With DFT-HSE06, we obtain for orthorhombic AuPtRhZr (Pmmm) a density of states within about 0.2 eV of the Fermi level of 0.083 states/eV per atom, a shear modulus (Hill average) of 104.1 GPa, a Young's modulus (Hill average) of 269.4 GPa, a Poisson's ratio (Hill average) of 0.293, a longitudinal speed of sound in a polycrystal of 4.872 km/s and a transverse speed of sound in a polycrystal of 2.635 km/s.
With DFT (LDA), we obtain for Hf2GaC (R-3m) (+0.75% uniaxial strain along [11-20]) a density of states within about 0.2 eV of the Fermi level of 0.292 states/eV per atom and a mean Fermi velocity of 6.168 10⁵ m/s.
Calculations on cubic AlFeNiTi (F-43m) (+4.5% biaxial strain in the (001) plane, other dimensions held) with PBEsol+SOC yield a density of states within about 0.2 eV of the Fermi level of 0.681 states/eV per atom, a largest spin moment on one atom of 0.791 μB and a largest orbital moment on one atom, in size of 0.020 μB.
Calculations on tetragonal AuPdSi₂Sr (I-4m2) (-1.2% uniaxial strain along [110]) with DFT-HSE06 yield a density of states within about 0.2 eV of the Fermi level of 0.340 states/eV per atom.
Calculations on CuPt-type AsGa₂Sb (+3% biaxial strain in the (0001) plane, other dimensions held) with DFT (LDA) yield a density of states within about 0.2 eV of the Fermi level of 0.045 states/eV per atom, an energy relative to the unstrained cell of 20.27 meV/atom and a mean in-plane stress, positive in tension of 3.989 GPa.
Calculations on orthorhombic CdSSnTe (Pmm2) with TPSS yield a density of states within about 0.2 eV of the Fermi level of 0.061 states/eV per atom.
Calculations on rhombohedral AgCaIn₂ (R3m) with MS0 yield a density of states within about 0.2 eV of the Fermi level of 0.341 states/eV per atom and a mean Fermi velocity of 8.233 10⁵ m/s.
Calculations on tetragonal In₂ScZn (P4/mmm) with DFT-HSE06 yield a density of states within about 0.2 eV of the Fermi level of 0.257 states/eV per atom and a mean Fermi velocity of 9.508 10⁵ m/s.
Calculations on tetragonal Mo₂VW₃ (P4/mmm) with rev-vdW-DF2 yield a density of states within about 0.2 eV of the Fermi level of 0.500 states/eV per atom.
With r²SCAN+SOC, we obtain for trigonal S₃Se₃TiV₂ (P3m1) a density of states within about 0.2 eV of the Fermi level of 0.399 states/eV per atom, a largest spin moment on one atom of 1.273 μB and a largest orbital moment on one atom, in size of 0.016 μB.
With DFT-r2SCAN, we obtain for orthorhombic AgAuLa₂ (Amm2) a density of states within about 0.2 eV of the Fermi level of 0.725 states/eV per atom, a mean Fermi velocity of 3.832 10⁵ m/s, a Drude plasma energy (mean over directions) of 3.494 eV and a resistivity times mean free path, ρλ (mean over directions) of 19.57 10⁻¹⁶ Ω m².
With r²SCAN-L, we obtain for cubic F₆LiTe (Fm-3m) a density of states within about 0.2 eV of the Fermi level of 0.444 states/eV per atom.
Calculations on monoclinic Ca₂CoLa₄Ni₃ (Cm) with DFT-r2SCAN yield a density of states within about 0.2 eV of the Fermi level of 0.801 states/eV per atom.
With DFT-HSE06, we obtain for tetragonal CoZr₅ (P4/mmm) (+1.5% shear strain between [100] and [001]) a density of states within about 0.2 eV of the Fermi level of 0.789 states/eV per atom, an energy relative to the unstrained cell of 0.713 meV/atom and a shear stress of 0.762 GPa.
Calculations on tetragonal Ir₂NiTa (I-4m2) with r²SCAN+rVV10 yield a density of states within about 0.2 eV of the Fermi level of 1.147 states/eV per atom and a mean Fermi velocity of 2.047 10⁵ m/s.
Calculations on orthorhombic MgTaZr₂ (Cmmm) with BEEF-vdW yield a density of states within about 0.2 eV of the Fermi level of 1.024 states/eV per atom and a mean Fermi velocity of 2.777 10⁵ m/s.
With DFT-HSE06, we obtain for PdAuCu2 (R3m) a density of states within about 0.2 eV of the Fermi level of 0.277 states/eV per atom and a mean Fermi velocity of 10.36 10⁵ m/s.
With OFR2, we obtain for rhombohedral F₆PtRb (R-3) (on the lattice of KPtF6) a density of states within about 0.2 eV of the Fermi level of 1.246 states/eV per atom.
With OFR2, we obtain for ScVB4 (P6/mmm) a density of states within about 0.2 eV of the Fermi level of 0.201 states/eV per atom.
Calculations on MgCoSb (F-43m) with DFT-HSE06 yield a density of states within about 0.2 eV of the Fermi level of 0.597 states/eV per atom and a mean Fermi velocity of 6.805 10⁵ m/s.
With DFT-HSE06, we obtain for Rb2HgF6 (Fm-3m) (remark: doubtful: a missing or small moment may come from starting with too little spin, or none) a density of states within about 0.2 eV of the Fermi level of 0.950 states/eV per atom.
With DFT-PBEsol, we obtain for Ta3Be2 (P4/mbm) (on the lattice of Ta3B2) a density of states within about 0.2 eV of the Fermi level of 0.795 states/eV per atom.
Calculations on ZrZn (Pm-3m) with WC yield a density of states within about 0.2 eV of the Fermi level of 0.281 states/eV per atom and a resistivity times mean free path, ρλ (mean over directions) of 46.85 10⁻¹⁶ Ω m².
Calculations on triclinic O₂Sc (P-1) with r²SCAN+SOC yield a density of states within about 0.2 eV of the Fermi level of 0.312 states/eV per atom.